First-principles data

Compound, Case, Theory, Total spin-up minus spin-down population of the Cd atoms [electrons], Total spin-up minus spin-down population of the Ga atoms [electrons], Total spin-up minus spin-down population of the Mg atoms [electrons], Total spin-up minus spin-down population of the N atoms [electrons]
gallium nitride, "Cd(Ga)-Mg(Ga) associate, Q = -1, S = 1/2, point group ~Cs", r²SCAN on HSE06 geometries, 0.05, -0.02, 0.00, 0.97